| formula | case | method | remark | intrinsic-atomic-orbital (IAO) charge of S (ground state) [e] |
|---|---|---|---|---|
| amorphous HfO2/monolayer WS2 stack | S atom (bonded to 3 W at 2.36 to 2.38 Å; 3.2 Å from the defect's centre; 1.4 Å into the monolayer WS2 from the other interface) at an S vacancy (charge -1; spin moment 1 μB; 1.5 Å into the monolayer WS2 from the interface) in a stack | HSE06 on HSE06+D3(BJ) geometries | one small model of the interface | -0.18 |